Formula  Functional  Remark  Energy of the singlet relative to the triplet [kJ/mol]
gaseous Re(SiH3)Cl4  PW6B95-D3(BJ)//ωB97X-D3(BJ)  the singlet is spin-contaminated, so the true gap may be twice this; strong spin-orbit coupling is left out  28.6